Simulation summary

Task: estimate the HISS result for an As dangling bond (backed by one Al, one Ga and one In) near the interface of Al2O3 on As-terminated In0.5Ga0.5As(001) (1.0 Å into the In0.5Ga0.5As from interface 2, the lower As-terminated (001) face of In0.5Ga0.5As against Al2O3, total charge 0, reaction: As• + H2S → As-SH + H) (remark: one path at one site in one model; the released atom ends up bonded, not free; an end point may not be fully relaxed; the end is hardly a minimum; the climb out of an intermediate well exceeds this barrier; more than one step, with one saddle converged; HSE06 and r2SCAN have different tops; no saddle lies above both ends; not checked against measurements).
Answer: activation energy for the reverse reaction, Ea,r 0.13 eV

Task: estimate the HSE06-D3(BJ)//r2SCAN+rVV10 with a ωB97M-V cluster correction result for the reaction Si3H8(g) → Si2H5* + SiH3* (dissociative adsorption; Si2H5 goes to the Ge atom and SiH3 to the Sn atom) at the two atoms of one dimer (bare Ge and bare Sn) on H/Ge(001)-(2×1), H-covered everywhere but the reaction site (in-plane supercell area 2.56 nm²) (remark: r2SCAN+rVV10 missed its lab check on barriers; one fragment hasn't reached its own site; other bonds change too).
Answer: backward reaction barrier 0.39 eV

Task: estimate the LC-ωPBE result for a threefold-coordinated Si atom (O_3≡Si•) near the interface of SiO2 on Si(001) (model 3) (3.6 Å into the amorphous SiO2 from interface 2, total charge 0, reaction: Si• + H2O → Si-OH + H) (remark: one path at one site in one model; the bonds that change differ from those named; the products have a lower arrangement; not checked against measurements).
Answer: activation energy for the reverse reaction, Ea,r 1.10 eV

Task: estimate the HISS result for trivalent Si center back-bonded to two Si atoms and one O atom near the Si(001)/HfSiO4 interface (0.7 Å into the Si from interface 1, the upper (001) face of Si against HfSiO4, total charge -1, reaction: Si-H + H in a bond of the channel → bare Si + H2) (remark: one path at one site in one model; the bonds that change differ from those named; the same calculation in HSE06 missed its lab check).
Answer: activation energy for the reverse reaction, Ea,r 0.34 eV

Q: What does r2SCAN+rVV10 give for regular Si–N bond, near-interface, Si3N4 on Al0.25Ga0.75N polar faces (1.1 Å into the amorphous Si3N4 from interface 2, the N face, (000-1), of Al0.25Ga0.75N against Si3N4, total charge 0, reaction: Si-N + H2O → Si-OH + H-N) (remark: one path at one site in one model; the bonds that change differ from those named; an end point may not be fully relaxed; may include a change elsewhere in the stack; more than one step, with one saddle converged; the path dips below its end; not checked against measurements)?
A: The activation energy for the reverse reaction, Ea,r is 1.97 eV.

Q: What does ωB97M-V//r2SCAN+rVV10 give for the etch step *PH2 + *PH → *P + PH3(g) (PH3 forming from PH2 and a neighbouring PH; once the site has reacted with 3 HBr) on clean InP(110) (1.47 nm² slab cell) (remark: not checked against measurements; a higher saddle may lie on the way; the initial surface may have a lower form; the reference surface relaxed to a lower form; the saddle covers only a later part of the step; the saddle covers only part of the step)?
A: The reverse activation barrier relative to the adsorbed products is 0.52 eV.

Task: estimate the r2SCAN+rVV10 result for the etch step (*NH)2(*O)SiF + HF(g) + HF(g) → (*NH)2SiF2 + *OH + HF(g) (HF breaking the Si-O back bond, with a second HF as the proton's relay; NH in place of two of the site's O neighbours) on α-cristobalite SiO2(101) at a single-silanol coverage of 4.9 groups/nm² (A_cell = 1.63 nm²) (remark: this method missed its lab check on barriers; a higher saddle may lie on the way; the saddle covers only a later part of the step; the saddle covers only part of the step).
Answer: Ea,rev (from adsorbed products) 1.18 eV

Q: What does RPBE//r2SCAN+rVV10 give for the etch step (*Si)GeF3 + HF(g) + H2O(g) → *SiH + GeF4(g) + H2O(g) (HF breaking the last Ge-Si back bond, with H2O as the proton's relay; once the site has reacted with 2 HF) on Si0.5Ge0.5(100)(2×1) with two H per dimer (one on each atom) (four-coordinate Ge site, Ge-F = 1.73/1.75/1.75 Å and Ge-Si = 2.39 Å in the initial state, 2.39 Å bond dissociates, 1.22 nm² periodic cell) (remark: r2SCAN+rVV10 missed its lab check on barriers; a lower path may exist; may include the relief of strain in an etched pit; one random arrangement of the alloy)?
A: The Ea,rev (from adsorbed products) is 2.49 eV.

Task: estimate the rev-vdW-DF2//r2SCAN+rVV10 result for the reaction H2O(g) → OH* + H* (dissociative adsorption) at two atoms of one trimer (bare As and bare As) on clean GaAs(111)B-2×2 (1.66 nm² cell) (remark: r2SCAN+rVV10 missed its lab check on barriers; other bonds change too).
Answer: backward reaction barrier 0.39 eV

Task: estimate the RPBE//r2SCAN+rVV10 result for the reaction Si-H* + Mn(EtCp)2 → Si-Mn(EtCp)* + EtCpH (ligand exchange on a hydrogen-ended surface) on dimerized Si(100)-(2×1), θ(H) = 1 ML, one H on every dimer atom (in-plane supercell area 1.18 nm²) (remark: not checked against measurements; a higher saddle may lie on the way; a spin crossing wasn't calculated; its electronic state is in doubt; the path was followed in a higher electronic state; the saddle covers only a later part of the step; the saddle covers only part of the step).
Answer: Ea,rev (from adsorbed products) 1.22 eV

Q: What does r²SCAN give for a Si dangling bond back-bonded to three Si atoms near the Al2O3/Si(001) interface (0.5 Å into the Si from interface 2, the lower (001) face of Si against Al2O3, total charge 0, reaction: Si-H + H2O → Si-OH + H2) (remark: one path at one site in one model; not checked against measurements)?
A: The activation energy for the reverse reaction, Ea,r is 2.15 eV.

Task: estimate the RPBE//r2SCAN+rVV10 result for the ligand transfer O* + COCl2 → O-COCl* + Cl*, which hands Cl to a top Al atom (originally bonded to 3 O) on bare alpha-Al2O3(0001) (1.37 nm² slab cell) (remark: not checked against measurements; includes a rearrangement of the surface; the barrier may be largely the molecule's release from another site).
Answer: backward reaction barrier 2.53 eV

Q: What does LC-ωPBE give for a N3≡Ga• dangling bond near the SiO2/Al0.25Ga0.75N polar-face interfaces (0.6 Å into the Al0.25Ga0.75N from interface 1, the metal face, (0001), of Al0.25Ga0.75N against SiO2, total charge 0, reaction: among the atoms of Ga• + HF, a step that breaks F-H and forms Al-F and O-H) (remark: one path at one site in one model; a more direct path may be much lower; an end point may not be fully relaxed; more than one step, with one saddle converged; the path dips below its end; no saddle lies above both ends; not checked against measurements)?
A: The activation energy for the reverse reaction, Ea,r is 1.15 eV.

Task: estimate the HSE06+D3(BJ) result for an O dangling bond (backed by two Al) near the interface of amorphous Al2O3 on monolayer MoS2 (1.2 Å into the amorphous Al2O3 from interface 1, total charge 0, reaction: O-H → bare O + H on a nearby anion) (remark: one path at one site in one model; the end is hardly a minimum; not checked against measurements).
Answer: activation energy for the reverse reaction, Ea,r 0.03 eV and total-energy change from initial to final state 0.10 eV

Task: estimate the HSE06-D3(BJ)//r2SCAN+rVV10 with a ωB97M-V cluster correction result for the etch step (*Ge)GeF3 + H2O(g) → *GeH + GeF3(OH)(g) (H2O breaking the last Ge-Ge back bond; once the site has reacted with 2 F2) on Ge(100)-(2×1), with one F on each dimer atom (1.28 nm² cell) (remark: r2SCAN+rVV10 missed its lab check on barriers; a barrierless path may exist; a higher saddle may lie on the way; may include the relief of strain in an etched pit; other bonds change too; the saddle covers only a later part of the step; the saddle covers only part of the step).
Answer: Ea,rev (from adsorbed products) 1.06 eV

Task: estimate the HSE06 result for a Ge dangling bond backed by two Si and one Ge near the interface of SiO2 on relaxed Si0.5Ge0.5(001) (0.9 Å into the Si0.5Ge0.5 from interface 1, total charge 0, reaction: Ge• + NH3 → Ge-NH2 + H) (remark: one path at one site in one model; the bonds that change differ from those named; the released atom ends up bonded, not free; not checked against measurements).
Answer: activation energy for the reverse reaction, Ea,r 0.10 eV

Task: estimate the r2SCAN+rVV10 result for trivalent Ge center back-bonded to two Ge atoms and one O atom near the Ge(001)/HfO2 interface (0.4 Å into the Ge from interface 2, the lower (001) face of Ge against HfO2, total charge 0, reaction: among the atoms of Ge-H + HF, a step that breaks Ge-H, O-Hf, Hf-O, O-H and Hf-F and forms Ge-F, Hf-O and H-H) (remark: one path at one site in one model; a more direct path may be much lower; an end point may not be fully relaxed; may include a change elsewhere in the stack; the climb out of an intermediate well exceeds this barrier; more than one step, with one saddle converged; not checked against measurements).
Answer: activation energy for the reverse reaction, Ea,r 0.20 eV

Task: estimate the rev-vdW-DF2//r2SCAN+rVV10 result for the etch step O3(g) → O (on 1 S) + O2 (near the surface, with no covalent bond to it) (O3 breaking its O-O bond) on MoS2 (monolayer) (1.40 nm² slab cell) (remark: not checked against measurements; a spin crossing wasn't calculated; its electronic state is in doubt).
Answer: backward reaction barrier 2.27 eV

Q: What does r2SCAN+rVV10 give for the etch step (*N)2SiF2 + HCl(g) + NH3(g) → (*N)SiClF2 + *NH + NH3(g) (HCl breaking the Si-N back bond, with NH3 as the proton's relay; once the site has reacted with 1 HF; the site also has a dative bond to *NH2) on β-Si3N4(0001) with NH2 and NH coverages of 6.0 and 6.0 nm⁻² (A_cell = 1.50 nm²) (remark: this method missed its lab check on barriers; a higher saddle may lie on the way; other bonds change too; the saddle covers only a later part of the step; the saddle covers only part of the step)?
A: The ΔE‡_rev (from an intermediate) is 1.93 eV.

Q: What does rev-vdW-DF2//r2SCAN+rVV10 give for the etch step *RhF3 + *F → RhF4(g) (the Rh is an adatom, and takes F from the terrace) on Rh(111) bearing 1.0 terrace F per nm² (0.99 nm² slab cell) (remark: not checked against measurements; a higher saddle may lie on the way; its electronic state is in doubt; r2SCAN+rVV10's magnetism here may be an artefact)?
A: The reverse activation barrier relative to the adsorbed products is 0.45 eV.

Task: estimate the HSE06 result for an intact O site in the near-interface region of HfO2 on Si(001) (0.1 Å into the amorphous HfO2 from interface 2, the lower (001) face of Si against HfO2, total charge +1, reaction: H in a bond of the channel → H on the interface's O) (remark: one path at one site in one model; an end point may not be fully relaxed; more than one step, with one saddle converged; the path dips below its end; not checked against measurements).
Answer: activation energy for the reverse reaction, Ea,r 1.03 eV

Q: What does r2SCAN+rVV10 give for the reaction H* + H* → H2(g) (recombinative desorption) at two top atoms that face each other across a trough (Ga-H and P-H) on otherwise clean GaP(110) (1.25 nm² cell) (remark: this method missed its lab check on barriers; a state may be no true minimum)?
A: The activation barrier for the reverse reaction, starting from the adsorbed products is 0.75 eV.

Task: estimate the r²SCAN result for an As dangling bond (backed by two Ga and one As) near the interface of Al2O3 on As-terminated GaAs(001) (1.6 Å into the GaAs from interface 2, the lower As-terminated (001) face of GaAs against Al2O3, total charge +1, reaction: As-H + H in a bond of the channel → bare As + H2) (remark: one path at one site in one model; a route with other bond changes is lower; the bonds that change differ from those named; an end point may not be fully relaxed; the path dips below its end; not checked against measurements).
Answer: activation energy for the reverse reaction, Ea,r 0.65 eV

Task: estimate the RPBE//r2SCAN+rVV10 result for the etch step *Al + *NH + HF(g) + NH3(g) → *Al-F + *NH-H + NH3(g) (HF splitting its H-F bond over Al and NH, with NH3 as the proton's relay) on (10-10)-oriented AlN with one Al–NH2 bond per surface Al and one N–H bond per surface N (A_cell = 0.93 nm²) (remark: not checked against measurements; a barrierless path may exist; a higher saddle may lie on the way; other bonds change too; the saddle covers only a later part of the step; the saddle covers only part of the step).
Answer: ΔE‡_rev (from an intermediate) 0.72 eV

Task: estimate the rev-vdW-DF2//r2SCAN+rVV10 result for the reaction SiH3* → SiH2* + H* (further dissociation; following SiH4 → SiH3* + H*; the grafted Si is bonded to one Al of the surface) on pristine Al(111) surface (in-plane supercell area 1.10 nm²) (remark: not checked against measurements; other bonds change too).
Answer: backward reaction barrier 0.31 eV

Q: What does r²SCAN give for a near-interface Si dangling bond with three C back-bonds at nitrided SiO2 on polar-face 4H-SiC (0.7 Å into the 4H-SiC from interface 1, the Si face, (0001), of 4H-SiC against nitrided SiO2, total charge 0, reaction: Si-F + H2O → Si-OH + HF) (remark: one path at one site in one model; an end point may not be fully relaxed; not checked against measurements)?
A: The activation energy for the reverse reaction, Ea,r is 1.51 eV.

Q: What does HSE06-D3(BJ)//r2SCAN+rVV10 give for the reaction SiH4(g) + H* → SiH3* + H2(g) (exchange with a surface group; the molecule's Si atom gives one of its own H atoms to the leaving group, and takes the surface's) at a surface Si atom on H-covered 4H-SiC(0001) (0.98 nm² cell) (remark: not checked against measurements; the path's product lies well above the lowest)?
A: The Ea,rev (from adsorbed products) is 0.60 eV.

Task: estimate the HSE06 result for an O vacancy near the interface of amorphous La2O3 on amorphous SiO2 (1.2 Å into the amorphous SiO2 from interface 1, total charge +1, reaction: Si-H-Si → Si-Si + H on a nearby anion) (remark: one path at one site in one model; the products have a lower arrangement; not checked against measurements).
Answer: activation energy for the reverse reaction, Ea,r 1.92 eV and total-energy change from initial to final state 0.10 eV

Task: estimate the RPBE result for O-vacancy defect near the interface of an amorphous ZrO2 film on amorphous Al2O3 (0.6 Å into the amorphous ZrO2 from interface 1, total charge 0, reaction: the O vacancy + H2 → 2 H on its cations) (remark: one path at one site in one model; the H2 is bound to the site; an end point may not be fully relaxed; more than one step, with one saddle converged; not checked against measurements).
Answer: activation energy for the reverse reaction, Ea,r 0.99 eV

Q: What does r2SCAN+rVV10 give for an O vacancy near the interface of amorphous HfO2 on one-layer MoS2 (1.6 Å into the amorphous HfO2 from interface 2, total charge 0, reaction: the O vacancy + H2 → 2 H on its cations) (remark: one path at one site in one model; a lower spin state wasn't relaxed; not checked against measurements)?
A: The activation energy for the reverse reaction, Ea,r is 0.63 eV.

Task: estimate the RPBE//r2SCAN+rVV10 result for the ligand transfer F* + AlH(CH3)2 → H* + AlF(CH3)2, which hands H to a top Ga atom (originally bonded to 5 F) on GaF3(01-12) (5-fold-coordinated site) (2.01 nm² slab cell) (remark: r2SCAN+rVV10 missed its lab check on barriers; a barrierless path may exist; a higher saddle may lie on the way; a lower path may exist; the saddle covers only a later part of the step; the saddle covers only part of the step; the saddle may be that of another motion).
Answer: reverse activation barrier relative to the adsorbed products 0.19 eV

Task: estimate the RPBE result for O-vacancy defect near the interface between SiO2 and Ge(001) (0.5 Å into the amorphous SiO2 from interface 1, total charge 0, reaction: Si-Ge + H2 → Si-H + H-Ge) (remark: one path at one site in one model; an end point may not be fully relaxed; may include a change elsewhere in the stack; more than one step, with one saddle converged; not checked against measurements).
Answer: activation energy for the reverse reaction, Ea,r 1.41 eV